* (100) RuCu$_{5}$ surface (No. 12), 7.7 Å thick film: r2SCAN+SOC work function 4.72 eV
* Ag$_{2}$CdGeTe$_{4}$ (No. 121), $\mathrm{Sn_{Ge}}$, site fraction 1/4: HSE06 calculated widest gap near the Fermi level 0.571 eV, calculated gap between filled and empty levels 0.571 eV
* (100) Cs$_{4}$RuO$_{4}$ surface (No. 87), 12.8 Å thick film: r2SCAN (remark: not the ground state) surface energy 0.38 J/m2
* SbSe$_{2}$ (No. 164), two-dimensional crystal, layer count 5: rev-vdW-DF2 density of states within about 0.2 eV of the Fermi level 0.596 states/eV per atom